Simulation summary

Ba2Pt3O8 (R-3m, #166) | DFT-r2SCAN | shear modulus μ: 32.9 GPa | elastic modulus (E): 90.3 GPa | ν: 0.37 | mass per unit volume: 8.10 g cm⁻³ | bulk modulus B: 115 GPa | A^U: 1.3
Ba2InSn6 (P-3m1, #164) | DFT-r2SCAN | shear modulus μ: 17.0 GPa | elastic modulus (E): 44.6 GPa | ν: 0.31 | mass per unit volume: 6.53 g cm⁻³ | bulk modulus B: 39.3 GPa | A^U: 0.16
La4Mg7Ge6 (C2/m, #12) | DFT-r2SCAN | shear modulus μ: 45.1 GPa | elastic modulus (E): 109 GPa | ν: 0.20 | mass per unit volume: 4.76 g cm⁻³ | bulk modulus B: 60.9 GPa | A^U: 0.18
lead nickelate (R3c, #161) | r2SCAN+U | shear modulus μ: 69.2 GPa | elastic modulus (E): 180 GPa | ν: 0.30 | mass per unit volume: 8.81 g cm⁻³ | bulk modulus B: 147 GPa | A^U: 0.14
Y2NiPt3In2 (P3m1, #156) | DFT-r2SCAN | shear modulus μ: 39.1 GPa | elastic modulus (E): 106 GPa | ν: 0.36 | mass per unit volume: 11.1 g cm⁻³ | bulk modulus B: 125 GPa | A^U: 0.30
NbNiRhCu (I-4m2, #119) | DFT-r2SCAN | shear modulus μ: 81.2 GPa | elastic modulus (E): 217 GPa | ν: 0.34 | mass per unit volume: 9.93 g cm⁻³ | bulk modulus B: 225 GPa | A^U: 1.1
La5Mg4Ga (P4/mmm) | DFT-r2SCAN | shear modulus μ: 20.1 GPa | elastic modulus (E): 51.1 GPa | ν: 0.27 | mass per unit volume: 4.67 g cm⁻³ | bulk modulus B: 36.7 GPa | A^U: 2.9
Fe4PtAl5 (P4/mmm, #123) | DFT-r2SCAN | shear modulus μ: 79.4 GPa | elastic modulus (E): 196 GPa | ν: 0.23 | mass per unit volume: 7.24 g cm⁻³ | bulk modulus B: 118 GPa | A^U: 1.6
Y8P3S4 (C2/m, #12) | DFT-r2SCAN | shear modulus μ: 57.7 GPa | elastic modulus (E): 142 GPa | ν: 0.23 | mass per unit volume: 4.49 g cm⁻³ | bulk modulus B: 88.4 GPa | A^U: 0.58
ScPd6Cu (Fm-3m, #225) | DFT-r2SCAN | shear modulus μ: 43.6 GPa | elastic modulus (E): 120 GPa | ν: 0.38 | mass per unit volume: 10.4 g cm⁻³ | bulk modulus B: 165 GPa | A^U: 2.9
KCeO2 (R-3m, #166) | r2SCAN+U | shear modulus μ: 40.8 GPa | elastic modulus (E): 103 GPa | ν: 0.27 | mass per unit volume: 4.87 g cm⁻³ | bulk modulus B: 70.4 GPa | A^U: 0.68
BiMgO3 (P21/c) | DFT-r2SCAN | shear modulus μ: 64.6 GPa | elastic modulus (E): 168 GPa | ν: 0.30 | mass per unit volume: 7.30 g cm⁻³ | bulk modulus B: 139 GPa | A^U: 0.28
Sr2PdCuSb2 (P-6m2, #187) | r2SCAN+rVV10 | shear modulus μ: 31.5 GPa | elastic modulus (E): 80.3 GPa | ν: 0.27 | mass per unit volume: 6.17 g cm⁻³ | bulk modulus B: 55.7 GPa | A^U: 0.31
MgRhBi2 (P-3m1, #164) | DFT-r2SCAN | shear modulus μ: 25.2 GPa | elastic modulus (E): 67.5 GPa | ν: 0.34 | mass per unit volume: 9.45 g cm⁻³ | bulk modulus B: 68.6 GPa | A^U: 1.2
Zr6Ru7Al16 (Fm-3m) | DFT-r2SCAN | shear modulus μ: 76.9 GPa | elastic modulus (E): 198 GPa | ν: 0.29 | mass per unit volume: 6.03 g cm⁻³ | bulk modulus B: 158 GPa | A^U: 0.70
YCuS2 (Pnma, #62) | DFT-r2SCAN | shear modulus μ: 31.8 GPa | elastic modulus (E): 84.0 GPa | ν: 0.32 | mass per unit volume: 4.34 g cm⁻³ | bulk modulus B: 77.0 GPa | A^U: 0.41